Calculated properties

crystal	symmetry	functional	remark	enthalpy of mixing ΔH_mix from the I-42m end members KCd2InSe4 and KCd2InTe4 [meV per atom]
KCd2InTeSe3	Cm	hybrid DFT (HSE06)	doubtful: the cell and its end members may not have kept one structure	-0.172